Simulation summary

Compound; Space group; System; Theory; On-site force constant of Na (softest direction) [eV/Å²]; On-site force constant of Na (intermediate direction) [eV/Å²]; On-site force constant of Na (stiffest direction) [eV/Å²]
4H-carborundum; #186; point defect Na_{Si}, 4H phase, silicon k position, net charge -3 on the defect; r2SCAN; 9.4; 10.6; 10.6